First-principles data

r2SCAN+SOC predicts that hole-type charge carriers in Sr$_{2}$MgCrN$_{4}$ (No. 59) (remark: The undoped crystal's own electrons and holes change the coefficient by 10 μV/K or more up to 10¹⁸ per cm³ at 900 K, and the second set's often at heavier doping and lower temperature too. Those values hang on the gap, and on giving electrons and holes the same relaxation time. r2SCAN usually makes a gap too narrow. HSE06 gives these bands a gap of 1.97 eV) has a Seebeck coefficient (1e+18 cm⁻³ doping, 900 K) of 643 μV K⁻¹, a Seebeck coefficient (1e+19 cm⁻³ doping, 900 K) of 593 μV K⁻¹, a Seebeck coefficient (1e+20 cm⁻³ doping, 900 K) of 398 μV K⁻¹ and a Seebeck coefficient (1e+21 cm⁻³ doping, 900 K) of 210 μV K⁻¹.

r2SCAN+SOC gives n-type conduction in MgHf$_{2}$O$_{5}$ (No. 63) a Seebeck coefficient (1e+18 cm⁻³ doping, 900 K) of -713 μV K⁻¹, a Seebeck coefficient (1e+19 cm⁻³ doping, 900 K) of -515 μV K⁻¹, a Seebeck coefficient (1e+20 cm⁻³ doping, 900 K) of -321 μV K⁻¹ and a Seebeck coefficient (1e+21 cm⁻³ doping, 900 K) of -147 μV K⁻¹.

r2SCAN+SOC predicts that n-type conduction in Ba$_{3}$Ge$_{6}$O$_{12}$N$_{2}$ (No. 147) has a Seebeck coefficient (1e+18 cm⁻³ doping, 900 K) of -525 μV K⁻¹, a Seebeck coefficient (1e+19 cm⁻³ doping, 900 K) of -328 μV K⁻¹ and a Seebeck coefficient (1e+20 cm⁻³ doping, 900 K) of -148 μV K⁻¹.

r2SCAN+SOC predicts that hole-type charge carriers in ScAl$_{2}$CON (No. 166) (remark: The undoped crystal's own electrons and holes change the coefficient by 10 μV/K or more up to 10¹⁹ per cm³ at 600 K and up to 10²⁰ at 900 K, and the second set's often at heavier doping and lower temperature too. Those values hang on the gap, and on giving electrons and holes the same relaxation time. r2SCAN usually makes a gap too narrow. HSE06 gives these bands a gap of 1.08 eV) has a Seebeck coefficient (1e+18 cm⁻³ doping, 900 K) of 156 μV K⁻¹, a Seebeck coefficient (1e+19 cm⁻³ doping, 900 K) of 191 μV K⁻¹, a Seebeck coefficient (1e+20 cm⁻³ doping, 900 K) of 204 μV K⁻¹ and a Seebeck coefficient (1e+21 cm⁻³ doping, 900 K) of 45 μV K⁻¹.

r2SCAN+SOC predicts that n-type conduction in Ag$_{2}$SnSiS$_{4}$ (No. 31) has a Seebeck coefficient (1e+18 cm⁻³ doping, 900 K) of -693 μV K⁻¹, a Seebeck coefficient (1e+19 cm⁻³ doping, 900 K) of -495 μV K⁻¹, a Seebeck coefficient (1e+20 cm⁻³ doping, 900 K) of -300 μV K⁻¹ and a Seebeck coefficient (1e+21 cm⁻³ doping, 900 K) of -127 μV K⁻¹.

HSE06+SOC predicts that n-type conduction in SrCdBi$_{2}$ (No. 139) has a Seebeck coefficient (1e+18 cm⁻³ doping, 900 K) of -80 μV K⁻¹, a Seebeck coefficient (1e+19 cm⁻³ doping, 900 K) of -80 μV K⁻¹, a Seebeck coefficient (1e+20 cm⁻³ doping, 900 K) of -85 μV K⁻¹ and a Seebeck coefficient (1e+21 cm⁻³ doping, 900 K) of -52 μV K⁻¹.

HSE06+SOC predicts that n-type conduction in cubic K$_{2}$Sn$_{2}$O$_{3}$ has a Seebeck coefficient (1e+18 cm⁻³ doping, 900 K) of -694 μV K⁻¹, a Seebeck coefficient (1e+19 cm⁻³ doping, 900 K) of -497 μV K⁻¹, a Seebeck coefficient (1e+20 cm⁻³ doping, 900 K) of -306 μV K⁻¹ and a Seebeck coefficient (1e+21 cm⁻³ doping, 900 K) of -148 μV K⁻¹.

r2SCAN+SOC gives n-type conduction in NaNbN$_{2}$ (No. 166) (remark: The undoped crystal's own electrons and holes change the coefficient by 10 μV/K or more up to 10¹⁸ per cm³ at 900 K, and the second set's often at heavier doping and lower temperature too. Those values hang on the gap, and on giving electrons and holes the same relaxation time. r2SCAN usually makes a gap too narrow. HSE06 gives these bands a gap of 1.88 eV) a Seebeck coefficient (1e+18 cm⁻³ doping, 900 K) of -716 μV K⁻¹, a Seebeck coefficient (1e+19 cm⁻³ doping, 900 K) of -531 μV K⁻¹, a Seebeck coefficient (1e+20 cm⁻³ doping, 900 K) of -337 μV K⁻¹ and a Seebeck coefficient (1e+21 cm⁻³ doping, 900 K) of -171 μV K⁻¹.

r2SCAN+SOC gives n-type conduction in Zr$_{3}$Ni$_{4}$Ge$_{4}$ (No. 71) (remark: The undoped crystal's own electrons and holes change the coefficient by 10 μV/K or more up to 10²¹ per cm³ at 300 K, up to 10²¹ at 600 K and up to 10²¹ at 900 K, and the second set's often at heavier doping and lower temperature too. Those values, of which some even have their sign reversed, hang on the overlap, and on giving electrons and holes the same relaxation time. HSE06 gives these bands no gap) a Seebeck coefficient (1e+18 cm⁻³ doping, 900 K) of 12 μV K⁻¹, a Seebeck coefficient (1e+19 cm⁻³ doping, 900 K) of 12 μV K⁻¹, a Seebeck coefficient (1e+20 cm⁻³ doping, 900 K) of 11 μV K⁻¹ and a Seebeck coefficient (1e+21 cm⁻³ doping, 900 K) of 1 μV K⁻¹.

r2SCAN+SOC gives electrons in KNaGeO3 (Pna21) a Seebeck coefficient (1e+18 cm⁻³ doping, 900 K) of -533 μV K⁻¹, a Seebeck coefficient (1e+19 cm⁻³ doping, 900 K) of -336 μV K⁻¹ and a Seebeck coefficient (1e+20 cm⁻³ doping, 900 K) of -155 μV K⁻¹.

r2SCAN+SOC gives n-type conduction in AgHg$_{2}$InSe$_{4}$ (No. 8) (remark: The undoped crystal's own electrons and holes change the coefficient by 10 μV/K or more up to 10¹⁸ per cm³ at 300 K, up to 10¹⁹ at 600 K and up to 10¹⁹ at 900 K, and the second set's often at heavier doping and lower temperature too. Those values hang on the gap, and on giving electrons and holes the same relaxation time. r2SCAN usually makes a gap too narrow. HSE06 gives these bands a gap of 0.23 eV) a Seebeck coefficient (1e+18 cm⁻³ doping, 900 K) of -43 μV K⁻¹, a Seebeck coefficient (1e+19 cm⁻³ doping, 900 K) of -58 μV K⁻¹ and a Seebeck coefficient (1e+20 cm⁻³ doping, 900 K) of -63 μV K⁻¹.

HSE06+SOC predicts that n-type conduction in Cd$_{2}$Ge$_{2}$AsP$_{3}$ (No. 5) has a Seebeck coefficient (1e+18 cm⁻³ doping, 900 K) of -387 μV K⁻¹, a Seebeck coefficient (1e+19 cm⁻³ doping, 900 K) of -222 μV K⁻¹ and a Seebeck coefficient (1e+20 cm⁻³ doping, 900 K) of -171 μV K⁻¹.

HSE06+SOC gives n-type conduction in Cs$_{2}$TeO$_{3}$ (No. 150) a Seebeck coefficient (1e+18 cm⁻³ doping, 900 K) of -748 μV K⁻¹, a Seebeck coefficient (1e+19 cm⁻³ doping, 900 K) of -549 μV K⁻¹, a Seebeck coefficient (1e+20 cm⁻³ doping, 900 K) of -352 μV K⁻¹ and a Seebeck coefficient (1e+21 cm⁻³ doping, 900 K) of -159 μV K⁻¹.

r2SCAN+SOC predicts that holes in Cu2MgSnTe4 (I-42m) (remark: The undoped crystal's own electrons and holes change the coefficient by 10 μV/K or more up to 10¹⁹ per cm³ at 600 K and up to 10²⁰ at 900 K, and the second set's often at heavier doping and lower temperature too. Those values, of which some even have their sign reversed, hang on the gap, and on giving electrons and holes the same relaxation time. r2SCAN usually makes a gap too narrow. HSE06 gives these bands a gap of 0.75 eV) has a Seebeck coefficient (1e+18 cm⁻³ doping, 900 K) of -18 μV K⁻¹, a Seebeck coefficient (1e+19 cm⁻³ doping, 900 K) of 68 μV K⁻¹, a Seebeck coefficient (1e+20 cm⁻³ doping, 900 K) of 218 μV K⁻¹ and a Seebeck coefficient (1e+21 cm⁻³ doping, 900 K) of 105 μV K⁻¹.

HSE06+SOC gives n-type conduction in Sr$_{6}$GeO$_{8}$ (No. 225) a Seebeck coefficient (1e+18 cm⁻³ doping, 900 K) of -522 μV K⁻¹, a Seebeck coefficient (1e+19 cm⁻³ doping, 900 K) of -326 μV K⁻¹ and a Seebeck coefficient (1e+20 cm⁻³ doping, 900 K) of -147 μV K⁻¹.

HSE06+SOC predicts that hole-type charge carriers in SrTi(BO$_{3}$)$_{2}$ (No. 148) has a Seebeck coefficient (1e+18 cm⁻³ doping, 900 K) of 847 μV K⁻¹, a Seebeck coefficient (1e+19 cm⁻³ doping, 900 K) of 649 μV K⁻¹, a Seebeck coefficient (1e+20 cm⁻³ doping, 900 K) of 450 μV K⁻¹ and a Seebeck coefficient (1e+21 cm⁻³ doping, 900 K) of 254 μV K⁻¹.